[r2SCAN meta-GGA] K3Ca(CO3)(PO4) (space group P21/m): effective hole mass parallel to b = 15 mₑ, effective mass of holes in a direction inclined at 9° to [10−1] = 19 mₑ
[r²SCAN+rVV10] C14H9IN2 (space group P-1): hole mass 28° off the bc-plane normal = 20 mₑ, effective mass of holes in a direction inclined at 10° to [110] = 40 mₑ
[r2SCAN meta-GGA] Al2CrS4 (space group P-1): effective mass of holes in a direction inclined at 10° to [11−1] = 0.47 mₑ, effective mass of holes in a direction inclined at 26° to [1−11] = 2.2 mₑ, effective mass of holes in a direction inclined at 13° to [1−1−1] = 8.4 mₑ
[r2SCAN meta-GGA] NaNdP2S6 (space group P-1): effective mass of holes in a direction inclined at 2° to [11−1] = 1.1 mₑ, effective mass of holes in a direction inclined at 15° to [101] = 2.9 mₑ, effective mass of holes in a direction inclined at 15° to [1−10] = 10 mₑ
[r²SCAN+rVV10] FrSeO2Cl (space group P21/m): effective mass of holes in the a direction = 0.41 mₑ, hole effective mass perpendicular to the ab plane = 13 mₑ, effective hole mass parallel to b = 18 mₑ
[r2SCAN meta-GGA] AgPN2 (space group I-42d): hole eff. mass (ab plane) = 1.6 mₑ, effective mass of holes in the c direction = 1.6 mₑ
[r²SCAN+rVV10] KS6Br (space group P-1): valence-band hole effective mass at an angle of 24° to a = 1.1 mₑ, effective mass of holes in a direction inclined at 7° to [1−11] = 2.6 mₑ, effective mass of holes at 24° to the ac-plane normal = 3.5 mₑ
[r²SCAN+rVV10] BaPbGeS4 (space group P21/m): effective hole mass parallel to b = 0.97 mₑ, hole effective mass at 18° from the normal to the ab plane = 1.8 mₑ, valence-band hole effective mass at an angle of 18° to a = 5.6 mₑ
[r2SCAN meta-GGA] GeTa3(PO4)6 (space group R3): hole eff. mass (ab plane) = 16 mₑ, effective mass of holes in the c direction = 5.6 mₑ
[r²SCAN+rVV10] ordered NaSr0.5Ca0.5Cl3 (space group R3): hole eff. mass (ab plane) = 11 mₑ, effective mass of holes in the c direction = 3.9 mₑ
[r²SCAN+rVV10] NiN2Se2 (space group C2/m): effective hole mass parallel to b = 0.46 mₑ, effective mass of holes in the a direction = 0.61 mₑ
[r2SCAN meta-GGA] barium zinc pyrovanadate (space group P21/c): valence-band hole effective mass at an angle of 2° to a = 2.1 mₑ, hole effective mass at 2° from the normal to the ab plane = 20 mₑ, effective hole mass parallel to b = 24 mₑ
[r²SCAN+rVV10] C8H8CdN6S2 (space group P21/c): effective mass of holes in the c direction = 1.4 mₑ, effective hole mass parallel to b = 10 mₑ
[r²SCAN+rVV10] K2InNpBr8 (space group P2/m): effective mass of holes in a direction inclined at 6° to [101] = 10 mₑ
[r²SCAN+rVV10] C23H28NO3P (space group P1): effective mass of holes in a direction inclined at 2° to [011] = 7.3 mₑ, hole mass 2° off the bc-plane normal = 12 mₑ
[r2SCAN meta-GGA] Li5S2Cl (space group P21/c): valence-band hole effective mass at an angle of 5° to a = 1.4 mₑ, hole effective mass at 5° from the normal to the ab plane = 3.0 mₑ, effective hole mass parallel to b = 5.6 mₑ
[r²SCAN+rVV10] KLiPuSe3 (space group Cmcm): effective mass of holes in the c direction = 1.0 mₑ, effective mass of holes in the a direction = 1.2 mₑ
[r²SCAN+rVV10] molybdenum trioxide (space group Pc): effective mass of holes in the c direction = 1.5 mₑ, effective hole mass parallel to b = 2.4 mₑ
[r2SCAN meta-GGA] Tl3AgMo2O8 (space group P-3m1): hole eff. mass (ab plane) = 14 mₑ, effective mass of holes in the c direction = 8.2 mₑ
[r²SCAN+rVV10] C7H3AgN2O2S (space group P21/c): effective mass of holes in a direction inclined at 18° to [10−1] = 1.3 mₑ, effective hole mass parallel to b = 3.2 mₑ, effective mass of holes in a direction inclined at 6° to [101] = 47 mₑ
[r²SCAN+rVV10] Rb4AgI2Br (space group P2/m): effective hole mass parallel to b = 0.89 mₑ, valence-band hole effective mass at an angle of 5° to a = 11 mₑ
[r²SCAN+U] BaHo2NiO5 (space group Immm): effective mass of holes in the a direction = 0.69 mₑ, effective mass of holes in the c direction = 2.9 mₑ, effective hole mass parallel to b = 8.3 mₑ
[r²SCAN+rVV10] Fr4PoS (space group P4/mmm): hole eff. mass (ab plane) = 3.0 mₑ, effective mass of holes in the c direction = 1.9 mₑ
[r2SCAN meta-GGA] monoclinic silver antimony sulfide (space group C2/c): effective hole mass parallel to b = 1.2 mₑ, hole effective mass at 4° from the normal to the ab plane = 1.3 mₑ, valence-band hole effective mass at an angle of 4° to a = 2.2 mₑ
[r2SCAN meta-GGA] K2CmF6 (space group Immm): effective mass of holes in the a direction = 7.0 mₑ, effective mass of holes in the c direction = 7.8 mₑ, effective hole mass parallel to b = 18 mₑ
[r2SCAN meta-GGA] K2BeO2 (space group P21/c): effective mass of holes in the a direction = 2.1 mₑ, effective hole mass parallel to b = 44 mₑ
[r²SCAN+rVV10] PbY2I2 (space group R-3m): hole eff. mass (ab plane) = 0.52 mₑ, effective mass of holes in the c direction = 7.4 mₑ
[r2SCAN meta-GGA] tetragonal lutetium pyrogermanate: hole eff. mass (ab plane) = 15 mₑ, effective mass of holes in the c direction = 5.6 mₑ
[r2SCAN meta-GGA] potassium magnesium chloride (space group P4/mbm): hole eff. mass (ab plane) = 2.8 mₑ, effective mass of holes in the c direction = 1.0 mₑ
[r²SCAN+rVV10] C13H16N4O3 (space group P-1): valence-band hole effective mass at an angle of 14° to a = 17 mₑ, hole effective mass at 10° from the normal to the ab plane = 28 mₑ
[r2SCAN meta-GGA] rhombohedral chromium(III) sulfide (space group R-3): hole eff. mass (ab plane) = 1.2 mₑ, effective mass of holes in the c direction = 1.1 mₑ
[r²SCAN+rVV10] Rb2ZrBr2Cl4 (space group I4/mmm): hole eff. mass (ab plane) = 2.5 mₑ, effective mass of holes in the c direction = 0.97 mₑ